Simulation summary

Calculations on a perovskite cell of 8 CaTiO₃ units with co-substitution of 1 Ti by In and 1 O by F (most stable configuration found, fully relaxed, P1 symmetry, pseudocubic a ≤ b ≤ c, clamped single-domain values at 0 K) with PBEsol (remark: the same calculation in r2SCAN+rVV10 missed its lab check; functionals disagree on how polar it is; the cell is polar, so this may be a frozen ferroelectric's response; r2SCAN+rVV10 overestimates undoped CaTiO3's permittivity) yield a smallest eigenvalue of the static dielectric tensor of 68.3, a middle principal value of the diagonalised static permittivity tensor of 114 and a static relative permittivity εr (maximum principal value) of 147.

Calculations on the 8-formula-unit perovskite SrHfO₃ cell containing 1 Bi and 1 Na in place of Sr atoms (most stable configuration found, fully relaxed, Pm symmetry, pseudocubic a ≤ b ≤ c, clamped single-domain values at 0 K) with LDA (remark: the same calculation in r2SCAN+rVV10 missed its lab check; functionals give different space groups; the cell is polar, so this may be a frozen ferroelectric's response) yield a smallest eigenvalue of the static dielectric tensor of 34.7, a middle principal value of the diagonalised static permittivity tensor of 42.7 and a static relative permittivity εr (maximum principal value) of 56.1.

With r²SCAN+rVV10 with PBEsol's Born charges and ε∞, we obtain for Sr₅Ti₄O₁₃ in the Ruddlesden-Popper structure with 1 substitutional Hf on the Ti sublattice per 2-formula-unit cell (stress-free, space group C2, the ideal Ruddlesden-Popper cell's axes a ≤ b, single domain at 0 K and fixed strain) (remark: this method missed its lab check; a very soft mode makes the permittivity uncertain along one axis; functionals disagree on whether it's polar) a smallest eigenvalue of the static dielectric tensor of 53.8, a middle principal value of the diagonalised static permittivity tensor of 459 and a static relative permittivity εr (maximum principal value) of 510.

With LDA, we obtain for a perovskite cell of 8 SrTiO₃ units with co-substitution of 1 Sr by Ba and 1 Ti by Zr (one quasi-random cell, stress-free, space group R3, pseudocubic axes a ≤ b ≤ c, single domain at 0 K and fixed strain) (remark: the same calculation in r2SCAN+rVV10 missed its lab check; the cell is polar, so this may be a frozen ferroelectric's response; omits the quantum motion that keeps real SrTiO3 non-polar) a smallest eigenvalue of the static dielectric tensor of 82.3, a middle principal value of the diagonalised static permittivity tensor of 114 and a static relative permittivity εr (maximum principal value) of 114.

Calculations on (Zn, Ta) co-doped rutile TiO₂ with 1 Zn and 2 Ta on Ti sites in 16 formula units (T = 0 K, single domain, strain fixed at the zero-stress geometry, most favorable configuration found, SG Cm, ideal rutile cell axes, a ≤ b) with LDA (remark: the same calculation in r2SCAN+rVV10 missed its lab check; the rutile cell can't hold a distortion that may lower it; a very soft mode makes the permittivity uncertain along one axis; functionals disagree on how polar it is; the cell is polar, so this may be a frozen ferroelectric's response; undoped rutile TiO2 comes out much too soft) yield a smallest eigenvalue of the static dielectric tensor of 121, a middle principal value of the diagonalised static permittivity tensor of 180 and a static relative permittivity εr (maximum principal value) of 520.

With LDA, we obtain for anatase TiO2 with 1 Nd for Ti and 1 Ta for Ti in 16 formula units (lowest arrangement found, stress-free, space group Pm, the ideal anatase cell's axes a ≤ b, single domain at 0 K and fixed strain) (remark: the same calculation in r2SCAN+rVV10 missed its lab check; a very soft mode makes the permittivity uncertain along one axis; functionals disagree over twofold along one direction; functionals disagree on whether it's polar; the cell is polar, so this may be a frozen ferroelectric's response) a smallest eigenvalue of the static dielectric tensor of 23.5, a middle principal value of the diagonalised static permittivity tensor of 38.1 and a static relative permittivity εr (maximum principal value) of 325.

Calculations on Sc-doped rock-salt MgO with 2 Mg vacancies (4 Sc for Mg in 16 formula units) (most stable ordering found, relaxed to zero stress, space group C2/m, pc axes ordered a ≤ b ≤ c, single domain at 0 K, clamped lattice) with r²SCAN+rVV10 with PBEsol's Born charges and ε∞ (remark: this method missed its lab check; r2SCAN+rVV10 misses the rise in permittivity seen in real (Be,Mg)O films) yield a smallest eigenvalue of the static dielectric tensor of 11.7, a middle principal value of the diagonalised static permittivity tensor of 12.3 and a static relative permittivity εr (maximum principal value) of 15.0.

Calculations on a perovskite BaZrO₃ supercell of 8 formula units with 1 Zr replaced by Zn and 1 O removed (most stable configuration found, fully relaxed cell, monoclinic Cm, pseudocubic a ≤ b ≤ c, monodomain, constant strain, T = 0 K) with PBEsol (remark: the same calculation in r2SCAN+rVV10 missed its lab check; the cell is polar, so this may be a frozen ferroelectric's response) yield a smallest eigenvalue of the static dielectric tensor of 40.0, a middle principal value of the diagonalised static permittivity tensor of 45.8 and a static relative permittivity εr (maximum principal value) of 49.8.

With PBEsol, we obtain for anatase TiO2 with 1 S for O in 16 formula units (stress-free, space group P1, the ideal anatase cell's axes a ≤ b, single domain at 0 K and fixed strain) (remark: the same calculation in r2SCAN+rVV10 missed its lab check; functionals give different space groups; the cell is polar, so this may be a frozen ferroelectric's response) a smallest eigenvalue of the static dielectric tensor of 30.9, a middle principal value of the diagonalised static permittivity tensor of 52.6 and a static relative permittivity εr (maximum principal value) of 82.3.

With LDA, we obtain for a perovskite cell of 8 BaTiO₃ units with co-substitution of 1 Ba by La and 1 Ti by Ga (single SQS realization, relaxed to zero stress then held at constant strain, R3m symmetry, a ≤ b ≤ c in the pseudocubic frame, monodomain state at 0 K) (remark: the same calculation in r2SCAN+rVV10 missed its lab check; the cell is polar, so this may be a frozen ferroelectric's response) a smallest eigenvalue of the static dielectric tensor of 101, a middle principal value of the diagonalised static permittivity tensor of 175 and a static relative permittivity εr (maximum principal value) of 175.

Calculations on a Ruddlesden-Popper Sr₄Ti₃O₁₀ supercell (2 f.u.) containing 2 La on the Sr sublattice and 2 Sc on the Ti sublattice (lowest-energy ordering found, zero-stress cell, space group P1, in-plane axes of the ideal RP cell labeled a ≤ b, single domain at 0 K under fixed strain) with r²SCAN+rVV10 with PBEsol's Born charges and ε∞ (remark: this method missed its lab check; the Ruddlesden-Popper cell can't hold tilts that may lower it; the cell is polar, so this may be a frozen ferroelectric's response) yield a smallest eigenvalue of the static dielectric tensor of 25.0, a middle principal value of the diagonalised static permittivity tensor of 80.3 and a static relative permittivity εr (maximum principal value) of 96.5.